AlB$_3$N$_4$ (#115), under an applied pressure of 3 GPa by GFN1-xTB (tight binding) -> atomic volume 7.1 Å³ per atom
Ir$_7$Fe (#225) by r2SCAN meta-GGA (remark: not the ground state) -> spin polarization ratio near the Fermi energy -0.82 %, maximum site-projected spin moment 3.502 Bohr magnetons
TiIr (Cmmm) by HSE06 hybrid DFT -> calculated band-gap energy 0.00 eV [measured: TiIr (phase not stated): band gap 0 eV (a metal, no gap)]
BiScS$_3$ (#11) by r2SCAN meta-GGA -> atomic volume 26.0 Å³ per atom